Be3CaO4 (I-42m)
functional: PET-OMat-S (machine-learned potential)
shear modulus (Hill average): 41.22 GPa
Young's modulus (Hill average): 112.7 GPa
elastic constant C11: 256.0 GPa
elastic constant C12: 114.6 GPa
elastic constant C13: 130.3 GPa
elastic constant C33: 126.9 GPa